Calculated properties

| formula | space group | case | method | remark | computed band gap [eV] |
|---|---|---|---|---|---|
| SiCl2F3I | No. 64 | external pressure of 1 GPa | DSH | - | 5.2 |
| Pt3RhCo6 | P3m1 | - | HSE06 | - | 0.0 |
| MgSiB4 | No. 191 | using the MgAlB4 cell parameters | HSE06 | - | 0.0 |
| LaZr | Pm-3m | on the lattice of LaIn | AM05 | - | 0.0 |
| ordered Sn0.125Ge0.8125Si0.0625 | No. 156 | - | HSE06 | - | 0.0 |
| MgHg2Zn3Se6 | Pmm2 | - | GW (G0W0@r²SCAN) | - | 1.4 |
| In4AlN5 | Cm | - | WC | - | 0.2 |
| Ru4CoNi3 | Imm2 | - | BEEF-vdW | - | 0.0 |
| MgAg2F8 | I422 | - | LDA | - | 0.8 |
| ordered RuPSe0.5S0.5 | No. 4 | - | M06-HF | - | 5.5 |
| MgAg2GeTe4 | No. 121 | - | PBEsol | - | 0.0 |
| Ti2TaV3C4 (titanium tantalum vanadium carbide) | No. 164 | external pressure of 12 GPa | HISS | doubtful: the cell isn't fully relaxed | 0.0 |